DFT results

compound, system, functional, ¹⁷O A-tensor eigenvalue of smallest magnitude [MHz], ¹⁷O principal hyperfine coupling constant (middle by magnitude) [MHz], ¹⁷O HFC principal value A_ii (greatest in magnitude) [MHz], core contribution to the ¹⁷O Fermi contact term [MHz]
baddeleyite-type HfO2, "Zr–Si complex (Zr_Hf–Si_Hf), charge -1, spin 1/2, about C1 symmetry, nucleus: O with 3 Hf at 2.07 to 2.13 Å, 2.75 Å from the atom with the most spin", DFT-HSE06, -41.6, -41.8, -56.2, 3.07
α-Al2O3, "Si–C complex (Si_Al–C_O), charge +2, spin 1/2, about C1 symmetry, nucleus: O with 1 Si at 1.78 Å and 3 Al at 1.86 to 2.13 Å, 2.63 Å from the atom with the most spin", DFT-HSE06, -5.77, -5.85, -19.3, 3.30